Simulation summary

## 1T-stannic selenide (#164), temperature: 300, carriers: holes, doping: 20
r²SCAN results
mobility with 10²⁰ holes per cm³ at 300 K by AMSET: 20 cm²/(V s)
conductivity with 10²⁰ holes per cm³ at 300 K by AMSET: 316 S/cm
maximum p-type power factor along the best axis at room temperature from AMSET: 26.4 μW/(cm K²)
p-type power factor anisotropy at room temperature (AMSET, best-axis peak over worst-axis value at the same doping): 3.1
maximum p-type thermoelectric figure of merit at room temperature (assumed κL): 0.35